Simulation summary

r²SCAN ΔSCF on r²SCAN+rVV10 geometries predicts that an O atom (in a molecule with no bond to the surface; bonded to C; accepting an H bond from O) of intact adsorbed butanal on (101) face of alpha-cristobalite SiO2 with 2.4 O-bound trimethylsilyl groups and 2.4 OH groups per square nanometre (adsorption density 0.61 nm⁻²) (remark: its lab check passed, but had no case like this; one of several forms of this termination; at best metastable, as a reacted form is lower; less sure, as electrons probably drifted into a level that the hole pulls down) has an O 1s core-level binding energy (CLBE, from the surface's pre-adsorption vacuum level, aligned to one measured peak) of 537.48 eV, a ΔBE(O 1s) vs. the substrate peak of 0.21 eV and a final-state contribution to the O 1s core-level shift relative to the substrate peak of -0.23 eV. G0W0@ωB97X-D3(BJ)//ωB97X-D3(BJ) gives gaseous AlF3(thf) (name: trifluoro(tetrahydrofuran)aluminium) (remark: not checked against measurements) an electron binding energy of occupied level 8, numbered downward from the highest with degenerate levels taken together of 15.2 eV, an electron binding energy of occupied level 9, numbered downward from the highest with degenerate levels taken together of 15.3 eV, an electron binding energy of occupied level 10, numbered downward from the highest with degenerate levels taken together of 15.9 eV, an electron binding energy of occupied level 11, numbered downward from the highest with degenerate levels taken together of 16.4 eV, an electron binding energy of occupied level 12, numbered downward from the highest with degenerate levels taken together of 16.5 eV and an electron binding energy of occupied level 13, numbered downward from the highest with degenerate levels taken together of 16.7 eV. PBE0-D3(BJ) on r²SCAN+rVV10 geometries gives the reaction Se-Se + H2 → Se-H + H-Se of one molecule with one Se-Se bond in amorphous As2Se3 (at one 2.37 Å bond picked as typical, with the attacked Se bonded to 1 Se and 1 As, and the leaving Se to 1 Se and 1 As at an angle of 101° to the bond) (remark: not checked against measurements; a learned potential made the glass) a pre-reactive complex energy relative to the separated reactants (free molecule and empty glass) of 0.00 eV. HSE06 on r²SCAN geometries predicts that undissociated screw dislocation with interstitial Be at its core, in Si in Fd-3m, cubic (Burgers vector 1/2⟨110⟩, line along ⟨110⟩, core structure: glide set, reconstructed with a double period, one defect per 15.4 Å of line) (remark: the same calculation in r2SCAN missed its lab check; the clean core has a lower form, which was corrected for) has a defect–dislocation binding energy at EF = EV + 0.22 eV, positive for attraction of 0.63 eV and a defect–dislocation binding energy at EF = EV + 0.95 eV, positive for attraction of 1.30 eV. rev-vdW-DF2 predicts that atomic Ni adsorbed on Si-terminated NiSi2(111) precovered with 15.6 Si per nm² (1.15 nm² cell) has a net adsorbate charge (Bader partitioning of the electron density) of -0.34 e, a ΔΦ (after minus before adsorption) of 0.01 eV and a highest unscaled harmonic adsorbate frequency ω_max of 199 1/cm. PBEsol ΔSCF on r²SCAN+rVV10 geometries predicts that a C atom (in C2H6N; bonded to 3 H and N; C-N 1.43 Å) of the adsorbed product of the step Hf(NMe2)3* → Hf(NMe2)2* + NMe2* (earlier: Hf(NMe2)4 dissociates at its bond to NMe2) on clean (-111)-oriented monoclinic ZrO2 surface (adsorption density 0.75 nm⁻²) (remark: not checked against measurements; the product may have lower forms) has a C 1s binding-energy shift relative to gas-phase Hf(NMe2)4 (C bonded to 3 H and N), averaged over 8 atoms of this kind of 0.14 eV. DFT (LDA) predicts that a bilayer of GaSe-type GaInSe2 (Se-Ga-In-Se from the bottom) on ZrSe2 in AbC AccA stacking (bottom-up stacking notation, uppercase anions, strained into a commensurate 1×1 cell) (remark: not checked against measurements) has a calculated VBM–CBM gap of 0.43 eV. B3LYP-D4/C-PCM gives the transition state in the aqueous cleavage of the Sn-O bond of Sn(OH)3-OIn(OH)2(H2O) (a cluster model of an oxide of In, Ga, Zn or Sn, such as IGZO or ITO) by acid hydrolysis with H3O⁺ (3 further explicit waters, etchant at 1 mol/L, hydrolysis; at this point: Sn-O breaks and H transfer) a tin–oxygen separation along the bond to the leaving group of 3.083 Å and an abs(ν_imag) of 85 1/cm. r²SCAN ΔSCF on r²SCAN+rVV10 geometries gives a surface Al atom (bonded to 4 O and F; 6.3 Å below the adsorbate-free surface's top heavy atom) beside intact adsorbed MgCp2 on amorphous Al2O3 with 7.2 F per nm² (coverage 0.90 per nm²) (remark: its lab check passed, but had no case like this; one small patch, and a learned potential made the glass; the surface is metastable, as it has a lower form; partly dissociated, with a bond stretched by over 18%; its calibration, in a metal, may not carry over; a bond of the surface opens) an Al 2p3/2 core-level binding energy (CLBE, from the surface's pre-adsorption vacuum level, aligned to one measured peak) of 80.73 eV. DFT-r2SCAN predicts that Ru in Fm-3m, cubic (fully relaxed (111)[1-10] shear deformation) (remark: past the first instability in r2SCAN) has a min. phonon freq. (10.5% shear strain, small-supercell q-points, excl. Γ acoustic modes, imaginary if < 0) of -1.51 THz, a min. phonon freq. (14% shear strain, small-supercell q-points, excl. Γ acoustic modes, imaginary if < 0) of -2.86 THz and a min. phonon freq. (21% shear strain, small-supercell q-points, excl. Γ acoustic modes, imaginary if < 0) of -5.07 THz. PW6B95-D3(BJ)//ωB97X-D3(BJ) predicts that the gas-phase ligand exchange Nb(CH3)3F2 + Al(CH3)3 → Nb(CH3)4F + Al(CH3)2F (remark: not checked against measurements) has an enthalpy change from reactants to products at 298 K of 31.3 kJ/mol. DFT-r2SCAN predicts that Fe diffusion by exchange with a vacancy in CTa in Fm-3m, cubic (on the Ta sublattice, in a pair with one Ta vacancy) (remark: not checked against measurements; activation energies built on it missed their lab check) has a 3D migration barrier of 4.38 eV and a maximum saddle-point energy of the dopant-moving jumps, with the lowest dopant–vacancy pair as zero of 1.61 eV. DFT-r2SCAN gives H-decorated O vacancy near the interface of amorphous HfO2 on amorphous SiO2 (interface model 2) (0.3 Å from interface 1 on the amorphous HfO2 side) (remark: one site in one model; not checked against measurements) a binding energy versus interstitial H 3.9 Å into amorphous SiO2, positive if bound, n-type limit with EF at the a-HfO2 CBM of 0.19 eV. HSE06+D3(BJ)//r²SCAN+rVV10 gives a cluster of 6 gold atoms on hydroxylated monoclinic HfO2(-111) with terminal and bridging OH densities of 2.3 and 2.3 per nm² (before reaction with the surface) (remark: the same calculation in r2SCAN+rVV10 missed its lab check; rests on an intact structure that is metastable against reacting with the surface; the flat form isn't level) an E_upright/heaped − E_flat of 0.08 eV. RPBE-D3//r²SCAN+rVV10 predicts that SiH3(NMe2) adsorbed on fluorinated MgO(111), with 13.1 bridging F per nm² (molecular adsorbate, areal density 1.09 nm⁻²) (remark: not checked against measurements) has an Ead (negative values indicate attraction to the surface) of -0.45 eV. PBE0-D3(BJ)/SMD//B3LYP-D4 predicts that the aqueous cleavage of the Si-O bond of Si(OSiH3)3-OSiH3 (a cluster model of SiO2) by H2PO4⁻ (3 further explicit waters, etchant at 1 mol/L, associative path) (remark: this method missed its lab check) has a Gibbs energy change ΔG for forming the prereaction complex from the separated reactants at 25 °C of 26.0 kJ/mol, a relative Gibbs energy of TS1 (Si-O formation, 25 °C, separated reactants taken as zero) of 61.1 kJ/mol, a free energy of the adduct intermediate relative to the isolated reactants at 25 °C of 38.3 kJ/mol, a relative Gibbs energy of TS2 (Si-O cleavage and H transfer, 25 °C, separated reactants = 0) of 57.5 kJ/mol and a relative free energy of the product complex (PC) at 25 °C, with the sum of the isolated reactants set to zero of 17.2 kJ/mol. binary-encounter-Bethe (BEB) theory on G0W0 levels//ωB97X-D3(BJ) gives gaseous CH2NMe2 (name: dimethylaminomethyl radical) (remark: this method missed its lab check) a maximum total electron ionization cross section σ_max of 11.5 Å². G0W0@ωB97X-D3(BJ)//ωB97X-D3(BJ) predicts that gaseous Pd(PF3) (name: (trifluorophosphine)palladium) (remark: not checked against measurements) has an electron binding energy of occupied level 7, numbered downward from the highest with degenerate levels taken together of 17.0 eV, an electron binding energy of occupied level 8, numbered downward from the highest with degenerate levels taken together of 18.2 eV, an electron binding energy of occupied level 9, numbered downward from the highest with degenerate levels taken together of 19.0 eV, an electron binding energy of occupied level 10, numbered downward from the highest with degenerate levels taken together of 22.2 eV, an electron binding energy of occupied level 11, numbered downward from the highest with degenerate levels taken together of 37.8 eV and an electron binding energy of occupied level 12, numbered downward from the highest with degenerate levels taken together of 39.3 eV. r²SCAN-D4//ωB97X-D3(BJ) gives the gas-phase ligand exchange MoH2(EtCp)2 + SiH3N(CH3)2 → MoH(N(CH3)2)(EtCp)2 + SiH4 (remark: not checked against measurements) an enthalpy change from reactants to products at 298 K of 69.6 kJ/mol. r²SCAN+rVV10 with PBEsol's Born charges and ε∞ predicts that perovskite-phase CaTiO3 with 2 indium substituted for titanium and 1 oxygen vacancy for every 8 formula units (most stable configuration found, fully relaxed, P1 symmetry, pseudocubic a ≤ b ≤ c, clamped single-domain values at 0 K) (remark: this method missed its lab check; the cell is polar, so this may be a frozen ferroelectric's response; r2SCAN+rVV10 overestimates undoped CaTiO3's permittivity) has a large-signal permittivity along a over ±1 MV/cm of 84.2, an electric-field-induced polarisation at 1 MV/cm along the stiffer of the ±a directions of 5.03 μC/cm2, a Wst (1 MV/cm, E ∥ a, stiffer sense) of 2.30 J/cm³, a polarization change ΔP along a under 1 MV/cm applied in the dielectrically softer sense of 9.69 μC/cm2 and a stored energy density ∫E dP from 0 to 1 MV/cm along a, in the softer sense of 4.91 J/cm³. r²SCAN+rVV10 gives one H2O molecule in non-crystalline MgAl2O4 (TS geometry at one supercell's bottleneck, centred 1.65 Å from the nearest atom of the empty host, with a closest H–O contact of 1.27 Å) (remark: a learned potential made the glass; bonds of the glass change; for the intact gas, which may also react with the glass; the gas reacts beyond the saddle) a highest harmonic frequency of the guest (host atoms fixed) of 3310 1/cm, a 2nd highest harmonic vibrational wavenumber of the guest in the rigid glass of 1910 1/cm, a harmonic wavenumber ν̃ of the 3rd highest guest mode in a rigid glass matrix of 1480 1/cm, a harmonic wavenumber ν̃ of the 4th highest guest mode in a rigid glass matrix of 1360 1/cm, a harmonic wavenumber ν̃ of the 5th highest guest mode in a rigid glass matrix of 990 1/cm and a harmonic wavenumber ν̃ of the 6th highest guest mode in a rigid glass matrix of 840 1/cm. r²SCAN with a full core hole predicts that an O atom (neighbours Ga at 1.84 Å (which has 5 O), In at 2.16 Å (6 O), In at 2.30 Å (6 O)) in amorphous oxide of In and Ga in the atomic ratio 1:2 (sample 4, generated by quenching, no defect introduced, smeared by 1 eV, energy axis anchored to the peak position measured for ZnO) (remark: such values missed their lab check; a learned potential made the glass) has an oxygen K-edge XAS onset (0.25 Mb cross-section threshold) of 531.72 eV, an absorption-weighted mean photon energy ⟨E⟩ at the O K edge from 528 to 548 eV of 538.21 eV, a X-ray absorption peak energy Ep (O K edge, 1st of 2 peaks) of 533.5 eV and a hν at the 2nd of 2 O K-edge absorption maxima of 537.0 eV. r²SCAN with HSE06 band edges gives a Nb atom occupying an Al lattice site in Al3As4In in P-43m, cubic (ordered alloy, at the chemical-potential limit that minimizes the defect formation energy, μ_Nb = -0.8 eV and μ_Al = -0.47 eV referenced to the elements) (remark: not checked against measurements) a formation energy at the VBM for charge state +2 of 1.33 eV, a formation energy at the VBM for charge state +1 of 1.55 eV, a formation energy at the VBM for charge state 0 of 2.36 eV, a formation energy at the VBM for charge state -1 of 4.44 eV, a formation energy at the VBM for charge state -2 of 7.12 eV and a formation energy at the VBM for charge state -3 of 9.71 eV. PBE0-D3(BJ)/SMD//B3LYP-D4 gives the Si–O bond-breaking reaction of SiF3-OZr(OH)3 (a molecular model of zirconium silicate) with HF and H3O⁺ acting together in water (microsolvated by 3 additional H2O, c(preassociated etchant) = 1 mol/L, associative path) (remark: this method missed its lab check; includes the metal's uptake of water; the metal may hold too few waters; forms with a further bridge, which can be much lower, were left out) a Gibbs energy change ΔG for forming the prereaction complex from the separated reactants at 25 °C of -49.6 kJ/mol, a G_rel of the Si–F bond-forming, H-transfer transition state TS1 (25 °C, zero at separated reactants) of -31.7 kJ/mol, a Gibbs free energy of the first intermediate (adduct) relative to the separated reactants at 25 °C of -61.8 kJ/mol, a Gibbs free energy change from the isolated reactants to the second transition state (hydrogen transfer) at 25 °C of -32.7 kJ/mol, a second-intermediate free energy referenced to the free reactants (adduct, 25 °C) of -42.3 kJ/mol and a Gibbs free energy of TS3 (Si-O bond formation) relative to the separated reactants at 25 °C of -29.4 kJ/mol.